[TASK] interstitial In near the interface of amorphous SiO2 on amorphous InGaZnO4 (model 2), 0.6 Å into the amorphous SiO2 from interface 1, bonded to 6 O at charge +3, bonded to 6 O at charge +1 (remark: one site in one model; a metastable level in HSE06; the same calculation in HSE06 missed its lab check): (+2/+1) charge transition level above the a-InGaZnO4 VBM = 1.14 eV
[HSE06 hybrid DFT] substitutional nitrogen (N_O) near the interface in an amorphous Al2O3-on-InGaZnO4 stack, both layers amorphous, layer: amorphous InGaZnO4, distance from interface 2: 0.6 Å, bonded atoms: 1 Al + 1 Ga + 1 In (remark: one site in one model; the glass itself may hold the carrier; not converged with the cell's size; this method missed its lab check): (+1/0) charge transition level above the a-InGaZnO4 VBM = 2.15 eV, CTL (+1/0) depth below the a-InGaZnO4 CBM = 0.47 eV, (+1/0) charge transition level above the a-Al2O3 VBM = 2.02 eV, CTL (+1/0) depth below the a-Al2O3 CBM = 3.41 eV
[TASK] missing gallium atom near the interface of amorphous HfO2 grown on amorphous InGaZnO4, d_int = 1.0 Å (in a-InGaZnO4, from interface #1) (remark: one site in one model; a metastable level in HSE06; the glass itself may hold the carrier; includes a wider rearrangement of the stack; an unsure charge correction; a broken-symmetry spin state; the same calculation in HSE06 missed its lab check): (+4/+3) charge transition level above the a-InGaZnO4 VBM = 0.46 eV, (+2/+1) charge transition level above the a-InGaZnO4 VBM = 0.38 eV, (+1/0) charge transition level above the a-InGaZnO4 VBM = 0.06 eV